DFT results

With DFT (PBEsol), we obtain for MoIr2Rh4Ga (P4/mmm) a density of states within about 0.4 eV of the Fermi energy of 0.687 states/eV per atom, a polycrystalline shear modulus in the Voigt-Reuss-Hill approximation of 149.3 GPa, a Young's modulus (Voigt–Reuss–Hill average) of 383.3 GPa, a single-crystal elastic constant C11 of 532.9 GPa, a single-crystal elastic constant C12 of 130.6 GPa and a single-crystal elastic constant C13 of 212.9 GPa. Calculations on a neutral Si self-interstitial (Si_i) in Sn2Si9C (P3m1) (36-atom cell) with DFT (PBEsol) yield a density of states within about 0.4 eV of the Fermi energy of 0.130 states/eV per atom. Calculations on Sb substituting for Ge in Sr2MnGe2OS6 (P-421m) (1 in 8) with r2SCAN+rVV10 (remark: not the ground state) yield a net spin magnetic moment per cell of 21 μ_B and a maximum site-projected spin moment of 4.349 μ_B. With DFT (PBEsol), we obtain for TlO3Cl (R3m) a calculated largest gap near E_F of 4.411 eV and a calculated electronic gap between occupied and empty levels of 4.411 eV. With DFT-LDA, we obtain for SrCaCu2O4 (I4/mmm) (remark: doubtful: it includes the strain energy of another functional's geometry) a SrCuO2–CaCuO2 mixing energy (P4/mmm endmembers as reference) of 17.63 meV per atom. With DFT (PBEsol), we obtain for Zr2Mo2C3 (R3m) a bulk modulus of 229 GPa. Calculations on InSbSnS (R3m) with optB86b-vdW yield a calculated energy gap of 0.00 eV. With DFT (PBEsol), we obtain for a Ge-for-Nb substitution (GeNb) in monoclinic double perovskite Sr2InNbO6 (1 in 4) a ΔE_sub of 6.07 eV.